| Crystal | Symmetry | Method | Cell volume per atom [Å^3/atom] |
|---|---|---|---|
| Mo<sub>2</sub>W<sub>3</sub>Nb<sub>3</sub> | Immm | DFT (r2SCAN) | 16.5 |